Calculated properties

| Formula | Space group | System | Functional | Remark | Rigid ΔW_sep per Li atom (doped minus pure crystal) [eV] | Maximum traction under rigid separation (estimated at the r2SCAN peak-traction opening) [GPa] | Relative change in peak traction compared with the pure crystal, estimated at the r2SCAN peak opening [%] |
|---|---|---|---|---|---|---|---|
| Al | Fm-3m | cleavage through a sheet of Li on Al sites in the (111) plane, 3.63 Li per nm² or 1 per 4 primitive cells of the plane, neutral cell, cut between atomic planes 2.30 Å apart | RPBE on rescaled r²SCAN geometries | not checked against measurements | -0.17 | 10.3 | -4.5 |